With CCSD(T)//ωB97X-D3(BJ), we obtain for the gas-phase dissociation ZrO(OH)2 → Zr(OH)2 + O (remark: not checked against measurements; a ground state's spin is unsure) an energy required to break the bond at T = 0 K of 7.60 eV. With HSE06 on r²SCAN geometries, we obtain for an O atom (bonded to 1 In, 1 Ga and 2 Zn at 1.87 to 2.22 Å) in amorphous In-Ga-Zn oxide (In:Ga:Zn = 1:3:6) (defect-free, quenched sample 4) (remark: such values missed their lab check; a learned potential made the glass) a NQCC C_Q for ¹⁷O of 2.17 MHz. With HSE06 ΔSCF on r²SCAN geometries, we obtain for a Zn atom (neighbours O at 1.97, 1.98, 2.09 and 2.12 Å; nearest metal Zn at 3.03 Å) in low-density amorphous structure of InGaZnO4 at 5.24 grams per cubic centimetre (undefected host, quenched structure no. 6) (remark: not checked against measurements; a learned potential made the glass) a Zn 2p XPS binding energy shift vs. the mean over Zn atoms in the defect-free film of 0.22 eV. With RPBE-D3//r²SCAN+rVV10, we obtain for HexSH adsorbed on hydroxylated anatase TiO2(001), with 4.7 terminal OH per nm² (coverage 0.78 per nm², intact) (remark: not checked against measurements; the real surface's reconstruction is left out) an adsorption energy, defined as E(adsorbate/surface) − E(surface) − E(free adsorbate) of -0.84 eV. With RPBE ΔSCF on r²SCAN+rVV10 geometries, we obtain for a C atom (bonded to 3 H and C; one of 4 alike) of gaseous bis(diethylamino)silane (SiH2(NEt2)2) (in the isolated-molecule limit) a binding energy Eb of the carbon 1s level with respect to the vacuum level on a scale anchored to one measured peak of 290.15 eV and a C 1s BE shift from C with 4 bonded H neighbors in CH4 vapor of -0.69 eV. Calculations on neutral loss of SH on electron ionization of gaseous Y(SH)2 (products: Y(SH)⁺ + SH + 2 e⁻) with CCSD(T)//ωB97X-D3(BJ) (remark: not checked against measurements) yield a reaction threshold energy from thermochemistry at 0 K of 9.97 eV. Calculations on the etch step (*Si)2SiBr2 + Br(g) → (*Si)SiBr3 + *Si• (Br• breaking the Si-Si back bond; once the site has reacted with 1 Br2) on Si(100)-(2×1) passivated with one Br per dimer atom (two per dimer) (cell area 1.18 nm²) with RPBE//r²SCAN+rVV10 (remark: r2SCAN+rVV10 missed its lab check on barriers; a barrierless path may exist; a lower path may exist; includes the strain of a crowded layer; one ligand starts as a bridge to another atom; other bonds change too; semilocal DFT tends to lower or remove radicals' barriers; the saddle covers only part of the step) yield a backward reaction barrier of 0.72 eV. With r2SCAN, we obtain for a titanium atom occupying a hafnium lattice site complexed with fluorine at an interstitial site (Ti(Hf)–F(i)) in monoclinic HfO2 (P21/c) (global-minimum configuration found for each charge state) (remark: the supercell may bias an open shell's anisotropy; not checked against measurements) a lowest principal value of the defect elastic dipole, q = -2, Fermi energy at the valence-band maximum (expansion positive) of -1.3 eV, a middle principal elastic dipole moment at charge -2, Fermi level at VBM (sign convention: positive expands the crystal) of 2.5 eV and a most positive principal value of the elastic dipole tensor for charge state -2, Fermi level pinned at the VBM (positive for an expansive defect) of 6.1 eV. With CCSD(T)//ωB97X-D3(BJ), we obtain for the gas-phase ion-pair formation e⁻ + GaMe3(CO) → GaMe2(CO)⁺ + CH3⁻ + e⁻ (remark: not checked against measurements) a reaction threshold energy from thermochemistry at 0 K of 8.91 eV. With r2SCAN, we obtain for Li on Ga's site next to interstitial H in wurtzite GaN (P63mc) (charge -1, C3v symmetry, local vibrational mode: the 5th highest of 6, 2-fold degenerate, in a phonon gap) (remark: its lab check passed, but had no case like this) a ν_harm of 407 cm^-1 and a harmonic wavenumber with deuterium substituted for the hydrogen atom of the defect of 399 cm^-1. Calculations on an ordered monolayer of the amine C6H7N (R-NH2 → RNH2*, R = phenyl) on clean (100) facet of TiN (surface density 3.74 molecules per nm², 1 in each cell) with rev-vdW-DF2 (remark: this kind of calculation missed its lab check; such tilts were far too large) yield an angle between the chain axis and the surface normal of 44 degrees. Calculations on the reaction C3H9Si* + H2O → C3H10OSi + H* at a full inhibitor layer of (dimethylamino)trimethylsilane (bound by SiMe3(NMe2) + H* → SiC3H9* + C2H7N; 0.7 per nm²) on methylated amorphous SiO2 with 2.8 × 10¹⁴ Si-CH3/cm² and 1.4 × 10¹⁴ OH/cm² (SiOCH model) (surface cell area 1.45 nm², p = 10 Pa) with transition-state theory on optB88-vdW//r²SCAN+rVV10 (remark: r2SCAN+rVV10 missed its lab check on layers' densities and losses; one patch of a glass that a learned potential made; the slab may have a lower form) yield an Ea(from adsorbed state, 250 °C) in the Arrhenius rate law of 1.35 eV, a log10 k_fwd (k_fwd in s⁻¹, adsorbed reactant) at 250 °C of -3.3, a log10 of the back-reaction rate constant in s⁻¹ at 250 °C of -3.1, an Arrhenius-form activation energy for release of the gaseous product from the surface at 250 °C of 0.97 eV, a log10 of the first-order rate constant for desorption of the gaseous product in s⁻¹ at 250 °C of 8.2 and a lg of the reactive collision probability at the surface at 250 °C of -15.5. With HISS, we obtain for a Si vacancy near the SiO2/4H-SiC interface, with SiO2 on both polar faces (0.7 Å into the 4H-SiC from interface 1, the Si face, (0001), of 4H-SiC against SiO2, at a site bonded to 3 C + 1 O, Fermi level at the VBM of 4H-SiC, against Si) (remark: one site in one model; not converged with the cell's size; not checked against measurements) a defect formation energy E_f for q = -2 of 12.76 eV, a defect formation energy E_f for q = -3 of 16.00 eV and a defect formation energy E_f for q = -4 of 19.98 eV. Calculations on fcc Ir symmetric tilt Σ5 (310)/[001] GB with Mo solute (solute on the Ir site 0.6 Å away from the interface plane, boundary area of 0.94 nm² per solute atom) with r2SCAN (remark: this method missed its lab check) yield an energy of the segregated solute minus that of the solute on a substitutional site in bulk Ir of 0.48 eV. Calculations on single Mo atom on suspended single-layer 1H-MoSe2 with one V_Se in the top face with HSE06+rVV10 on r²SCAN+rVV10 geometries (remark: not checked against measurements; the top is a crossing of two electronic states; from below, a trap on the path costs more to leave; assumes that the spin changes freely) yield a top-to-bottom penetration barrier (Eb) from the as-landed adsorbed state of 3.15 eV and a through-sheet diffusion barrier from below, starting at the landing site of 0.81 eV. Calculations on the etch step (*N)2(*NH)SiCl + H2O(g) → (*N)2SiCl(OH)···*NH2 (H2O adding across the Si-N back bond (to *NH)) on β-Si3N4(0001) with 6.0 NH2 and 6.0 NH per nm² (1.50 nm² cell) with HSE06-D3(BJ)//r²SCAN+rVV10 (remark: r2SCAN+rVV10 missed its lab check on barriers) yield an activation energy from the adsorbed state of 1.86 eV and a barrier height relative to the separated reactants of 1.47 eV. With r²SCAN+rVV10, we obtain for a (110) slab in vacuum with 10 cation layers cleaved from bulk rock-salt MgO (space group Fm-3m) (3 adsorbed H2O per face in a 2×2 cell (50 Å²)) (remark: the same calculation in HSE06 missed its lab check; sensitive to the arrangement of H; the k-mesh can miss a band edge) a bulk-based ionization potential (IP) of the surface with higher E_vac of 5.82 eV and a bulk-referenced ionization potential on the side with the lower vacuum level of 5.68 eV. Calculations on gas-phase negative ion formation via e⁻ + RhOF2 → RhF2⁻ + O with PBE0-D3(BJ)//ωB97X-D3(BJ) (remark: not checked against measurements) yield a reaction threshold energy from thermochemistry at 0 K of 0.60 eV. Calculations on the reaction Co(iPr-dad)2(g) + 37/2 AlH(CH3)2(g) → CoAl(s) + 35/2 AlH2(CH3)(g) + 21/2 CH3CCH(g) + 4 HCN(g) + 14 H2(g) (iPr-dad: 1,4-diisopropyl-1,4-diazabutadiene) with r²SCAN+rVV10//rev-vdW-DF2 (remark: this method missed its lab check, putting depositions too far uphill) yield a reaction energy without zero-point or thermal corrections of 45.55 eV, a Gibbs reaction energy at 200 °C, all gases at 1 bar each of 23.60 eV, a Gibbs reaction energy at 300 °C, all gases at 1 bar each of 20.04 eV and a Gibbs reaction energy at 400 °C, all gases at 1 bar each of 16.51 eV. Calculations on Li2CuAs (P63/mmc) (r2SCAN structure) with LAK yield a specific Sharvin conductance, (0001) plane of 0.0476 ×10¹⁵ S/m², a specific Sharvin conductance, (10-10) plane of 0.121 ×10¹⁵ S/m², a specific Sharvin conductance, (11-20) plane of 0.121 ×10¹⁵ S/m² and a specific Sharvin conductance, (10-11) plane of 0.114 ×10¹⁵ S/m². Calculations on Mo substituting for W in free-standing monolayer 2H-WTe2 with HSE06 (remark: not checked against measurements) yield a formation energy of the neutral defect, referenced to bcc Mo and bcc W of -0.62 eV. With PBE0-D3(BJ)//ωB97X-D3(BJ), we obtain for the gas-phase dissociative electron attachment e⁻ + iPrCp → C8H10⁻ (SMILES CC(C)C1=CC=C[C]1) + H (parent molecule: isopropylcyclopentadienyl radical) (remark: not checked against measurements) a reaction threshold energy from thermochemistry at 0 K of 3.09 eV. With rev-vdW-DF2, we obtain for the surface reaction CH2C(ads) + O(ads) → CHC(ads) + OH(ads) on Co(0001) a dTS(C-H), breaking bond of 1.43 Å, a H–O distance in the transition state, forming bond of 1.29 Å, a magnitude of the TS imaginary frequency with the slab atoms held fixed of 1570 cm^-1, a net Bader charge of the adsorbate at the transition state of -1.48 e and a ZPE correction to the forward barrier of -0.18 eV. Calculations on an iron atom occupying an aluminum lattice site (Fe(Al)) in AlN (charge state -1, 4 unpaired electrons, free-carrier scattering neglected, defect concentration 1 × 10²⁰ cm⁻³, directionally averaged) with r²SCAN + T-matrix and Boltzmann transport (remark: this method missed its lab check on dopants that give free carriers; the defect's scattering is probably a little low; leaves out scattering by the defect's spin or reorientation) yield a suppression of the phonon thermal conductivity at room temperature of 55 % and an additional thermal resistivity at room temperature of 3.6 m K/kW.